{"compound": "tetragonal Be1 O2 Zn1", "space_group": "I-42d", "system": "(100)-plane biaxial strain: +1.5%", "method": "PBEsol on HSE06 bands with spin–orbit coupling", "one-third of the trace of the electron mobility tensor at 300 K [cm²/(V s)]": 185.5, "average electron mobility in the strained plane at 300 K [cm²/(V s)]": 180.5, "μ_e at 300 K (⊥ strained plane) [cm²/(V s)]": 195.7}